Task: estimate the r2SCAN result for the (001) surface of La2Si2O (space group Pmmn).
Answer: ionization potential (IP) 2.3 eV

Task: estimate the r2SCAN result for a (023) slab of karrooite (MgO5Ti2) (space group Cmcm, orthorhombic).
Answer: ionization potential (IP) 7.1 eV

Task: estimate the r2SCAN+rVV10 result for a (100)-oriented GeSSeSn surface (space group P2_1/m, monoclinic).
Answer: ionization potential (IP) 5.0 eV

Q: What does r2SCAN+rVV10 give for a (01-12)-oriented delafossite CuN2Ta surface?
A: The ionization potential (IP) is 5.0 eV.